crystal & space group & functional & result \\
\hline
YCrSnO$_6$ & Cc & r²SCAN+U & magnitude of the spin contribution to the chromium magnetic moment in the presence of SOC 1.06 μ_B; total spin magnetic moment with spin-orbit coupling 1.00 μB per formula unit \\
LaAcCr$_2$O$_8$ & I$\bar{4}$m2 & r²SCAN+U & magnitude of the spin contribution to the chromium magnetic moment in the presence of SOC 0.76 μ_B \\
NiAuS$_2$ & P6$_3$/mmc & r2SCAN & magnitude of the spin contribution to the nickel magnetic moment in the presence of SOC 0.79 μ_B \\
MnWO4 (manganese tungsten oxide) & #63 & r²SCAN+U & magnitude of the spin contribution to the manganese magnetic moment in the presence of SOC 4.20 μ_B \\
Ba$_2$NpO$_5$ & C2/c & r2SCAN & magnitude of the spin contribution to the neptunium magnetic moment in the presence of SOC 0.90 μ_B \\
Na$_3$Tl$_3$CrBr$_8$ & C2/m & r²SCAN+U+rVV10 & magnitude of the spin contribution to the chromium magnetic moment in the presence of SOC 3.61 μ_B; total spin magnetic moment with spin-orbit coupling 4.00 μB per formula unit \\
HgMnCl$_6$ & R$\bar{3}$m & r²SCAN+U+rVV10 & magnitude of the spin contribution to the manganese magnetic moment in the presence of SOC 3.20 μ_B \\
BePuF5 & C2/c & r2SCAN & magnitude of the spin contribution to the plutonium magnetic moment in the presence of SOC 4.24 μ_B; total spin magnetic moment with spin-orbit coupling 4.85 μB per formula unit \\
UPb$_3$ & Pm$\bar{3}$m & r2SCAN & magnitude of the spin contribution to the uranium magnetic moment in the presence of SOC 2.58 μ_B \\
Cs$_2$AuF$_4$ & P4/mmm & r2SCAN & magnitude of the spin contribution to the gold magnetic moment in the presence of SOC 0.54 μ_B \\
NaPuAs$_2$O$_7$ & P1 & r2SCAN & magnitude of the spin contribution to the plutonium magnetic moment in the presence of SOC 2.36 μ_B \\
Y$_2$Pt$_3$Al$_9$ & C2/c & r2SCAN & magnitude of the spin contribution to the yttrium magnetic moment in the presence of SOC 0.16 μ_B; total spin magnetic moment with spin-orbit coupling 0.94 μB per formula unit \\